Crystal, Method, Remark, "Adatom adsorption energy at the lower step edge, referenced to the isolated atom (negative if bound) [eV]"
single Au adatom at an A step (with a square microfacet) of Hf(0001), PBEsol, the same calculation in r2SCAN+rVV10 missed its lab check on metal adatoms, -5.248